{"formula": "reaction Ru(cymene)(tmm)* → Ru(cyclo[C(CH(CH3)2)CHCHC(CH2)CHCH])(tmm)* + H* on Ru(0001) precovered with 1.9 tmm per nm²", "case": "1.59 nm² cell, cymene: p-cymene, tmm: trimethylenemethane", "xc": "rev-vdW-DF2", "remark": "this method missed its lab check on clean surfaces' barriers; the barrier may be too high, as the path starts above the reactants' lowest state; any barrier to entering the layer is left out", "saddle-point energy with respect to the gaseous reactant [eV]": -0.29}
{"formula": "reaction Ir(MeCp)(cod)* → Ir(cod)* + (MeCp)* on Ir(211) precovered with 1.1 (MeCp) per nm²", "case": "1.82 nm² cell, cod: 1,5-cyclooctadiene", "xc": "rev-vdW-DF2", "remark": "this method missed its lab check on clean surfaces' barriers", "saddle-point energy with respect to the gaseous reactant [eV]": -3.55}
{"formula": "reaction Si3H8* → SiH3SiHSiH3* + H* on Si-terminated TaSi2(10-12) precovered with 3.9 N(CH3)2 per nm²", "case": "surface cell area 1.53 nm²", "xc": "r²SCAN+rVV10//rev-vdW-DF2", "remark": "the same calculation in rev-vdW-DF2 missed its lab check on clean surfaces' barriers; the saddle has no imaginary mode on a rigid slab; the layer rearranges into a higher form than its reference, and a lower one may exist; the saddle is mainly another motion than the bond's breaking", "saddle-point energy with respect to the gaseous reactant [eV]": 0.28}
{"formula": "the reaction RhCl(PF3)2* → Rh(PF3)2* + Cl* on Rh(111) precovered with 11.4 Al per nm²", "case": "1.57 nm² cell", "xc": "RPBE//rev-vdW-DF2", "remark": "the surface itself rearranges; counts from the reactant's rearranged layer; the top may be too high, as its layer is in a higher form than the reactant's; the search may have missed a lower arrangement of the layer; the top lies below the separated reactants or products", "saddle-point energy with respect to the gaseous reactant [eV]": -3.28}
{"formula": "elementary step WO2F2* → WO2F* + F* on the Si termination of tetragonal WSi2(112) at 4.8 nm⁻² O precoverage", "case": "surface cell area 1.24 nm²", "xc": "optB88-vdW//rev-vdW-DF2", "remark": "the same calculation in rev-vdW-DF2 missed its lab check on clean surfaces' barriers; the barrier may be too high, as the path starts above the reactants' lowest state; the saddle has no imaginary mode on a rigid slab; the surface itself rearranges; any barrier to entering the layer is left out", "saddle-point energy with respect to the gaseous reactant [eV]": -2.99}
{"formula": "the reaction Si3H8* → SiH3SiHSiH3* + H* on Si-terminated Mo3Si(110) precovered with 5.9 I per nm²", "case": "1.35 nm² cell", "xc": "r²SCAN+rVV10//rev-vdW-DF2", "remark": "the same calculation in rev-vdW-DF2 missed its lab check on clean surfaces' barriers; the layer rearranges into a higher form than its reference, and a lower one may exist", "saddle-point energy with respect to the gaseous reactant [eV]": 0.71}
{"formula": "the reaction TiCpCl3* → TiCl3* + (Cp)* on Si-terminated C54-TiSi2(111) precovered with 7.3 CH3 per nm²", "case": "1.36 nm² cell", "xc": "rev-vdW-DF2", "remark": "this method missed its lab check on clean surfaces' barriers; the surface itself rearranges; counts from the reactant's rearranged layer; the top may be too high, as its layer is in a higher form than the reactant's; may include a further rebuilding of the surface; only an estimate, as no saddle converged", "saddle-point energy with respect to the gaseous reactant [eV]": 2.46, "change in transition-state energy from the clean surface, with both energies relative to the gas [eV]": 2.13}
{"formula": "reaction MoH2Cp2* → MoHCp2* + H* on Mo(321) precovered with 1.8 (Cp) per nm²", "case": "surface cell area 1.67 nm²", "xc": "rev-vdW-DF2", "remark": "this method missed its lab check on clean surfaces' barriers; any barrier to entering the layer is left out", "saddle-point energy with respect to the gaseous reactant [eV]": -3.35}